Simulation summary

crystal	symmetry	system	theory	result	measured
CoLi₂MnS₄	I4̄	-	r2SCAN	density 2.73 g/cm³; cohesive energy 3.77 eV/atom; states at Fermi level 0.348 per eV per atom	-
NaLaTi2O6	Pmma	-	PBE	density 4.96 g/cm³; energy above competing phases 3 meV/atom; cohesive energy 6.49 eV/atom	-
LiCu2F6	P42/mnm	-	r2SCAN	density 4.35 g/cm³; energy above competing phases -28 meV/atom; cohesive energy 3.73 eV/atom	-
Ca₂CrO₆Sb	R3	-	r2SCAN+U	density 4.62 g/cm³; energy above competing phases 33 meV/atom	-
AlNbTi₂	Fm3̄m	-	r2SCAN	density 5.35 g/cm³; energy above competing phases 55 meV/atom; cohesive energy 5.08 eV/atom; states at Fermi level 0.83 per eV per atom	-
Bi₄Ni₅Sb₄Th₆	I4̄	-	r2SCAN	density 10.99 g/cm³; energy above competing phases -2 meV/atom; cohesive energy 5.00 eV/atom	-
AlLiO₄Sr₂	P2₁/m	-	PBE	density 4.24 g/cm³; energy above competing phases -2 meV/atom; cohesive energy 5.32 eV/atom	-
AsH₂PSi₂	P2₁	-	r2SCAN	density 2.73 g/cm³; energy above competing phases 57 meV/atom; cohesive energy 3.42 eV/atom	-
Be₉Ni₂Si	R3m	ISPIN = 1	r2SCAN	density 3.76 g/cm³; cohesive energy 4.21 eV/atom; states at Fermi level 0.153 per eV per atom	-
CaCoN	P4/mmm	-	r2SCAN	density 4.16 g/cm³; energy above competing phases 22 meV/atom; cohesive energy 4.55 eV/atom	-
F₆FeMo	R3̄	-	r2SCAN+U	density 4.16 g/cm³; energy above competing phases -7 meV/atom	-
LiOH·H₂O	Cm	-	r2SCAN+D4	density 1.55 g/cm³	LiOH(H2O) (monoclinic, C2/m): density 1.51 g/cm³
CrLiMn₂O₄	Imma	-	r2SCAN+U	density 4.98 g/cm³; energy above competing phases 80 meV/atom	-
BaNi₄O₈	P3̄m1	-	r2SCAN+U	density 4.85 g/cm³; energy above competing phases 72 meV/atom	-
CuKMn₂O₆	C2/m	-	r2SCAN+U	density 3.73 g/cm³; energy above competing phases -50 meV/atom	-
chromium tantalate (CrTaO₄)	P2/c	-	r2SCAN	density 7.71 g/cm³; cohesive energy 6.64 eV/atom	-
B₃Co₄Pr	P4/nbm	-	PBE	density 7.43 g/cm³; energy above competing phases 194 meV/atom; states at Fermi level 1.06 per eV per atom	-
Na₂Ni(SeO₄)₂·2H₂O	P1̄	-	r2SCAN+U	density 3.51 g/cm³; energy above competing phases -28 meV/atom	-
Au₂SnTh₂	P4/mbm	-	r2SCAN	density 12.68 g/cm³; energy above competing phases 5 meV/atom; cohesive energy 5.14 eV/atom; states at Fermi level 0.76 per eV per atom	-
Tl2CuF4	I4/mmm	-	r2SCAN+rVV10	density 7.92 g/cm³; energy above competing phases 3 meV/atom; cohesive energy 3.68 eV/atom	-
SiB4CO6	P63mc	-	r2SCAN	density 3.35 g/cm³; energy above competing phases 43 meV/atom; cohesive energy 6.65 eV/atom	-
CuLuSrTe₃	Cmcm	-	r2SCAN+rVV10	density 6.87 g/cm³; energy above competing phases -15 meV/atom; cohesive energy 4.39 eV/atom	-
GeHgPo₄Rb₂	I4̄2m	-	r2SCAN+rVV10	density 7.19 g/cm³; cohesive energy 2.51 eV/atom	-
cadmium tellurate (CdTeO₄)	P2/c	-	r2SCAN	density 6.59 g/cm³; cohesive energy 3.63 eV/atom	-
rocksalt rubidium fluoride	-	-	r2SCAN+rVV10	density 3.98 g/cm³; energy above competing phases -546 meV/atom; cohesive energy 3.78 eV/atom	density 3.74 g/cm³ (rock-salt), cohesive energy 717 kJ/mol (heats of formation)
NaGeH3	R3m	-	r2SCAN	density 2.22 g/cm³; energy above competing phases 71 meV/atom; cohesive energy 2.44 eV/atom	-
Be₃O₁₃P₄	P4₁2₁2	-	r2SCAN	density 2.41 g/cm³; energy above competing phases 21 meV/atom; cohesive energy 5.64 eV/atom	-
AuI₂Rb	C2/m	-	r2SCAN+rVV10	density 5.64 g/cm³; cohesive energy 2.70 eV/atom	-
Hf2OsCl2	I4/mmm	no spin	r2SCAN+rVV10	density 10.75 g/cm³; cohesive energy 6.06 eV/atom; states at Fermi level 0.80 per eV per atom	-
Na2Fe11O17	R-3m	-	r2SCAN+U	density 4.34 g/cm³; energy above competing phases 28 meV/atom	-
LiLa2FeO6	C2/m	-	r2SCAN	density 6.47 g/cm³; energy above competing phases -73 meV/atom; cohesive energy 5.89 eV/atom	-
LiMnNiSi	F-43m	-	r2SCAN	density 5.31 g/cm³; cohesive energy 3.92 eV/atom; states at Fermi level 0.161 per eV per atom	-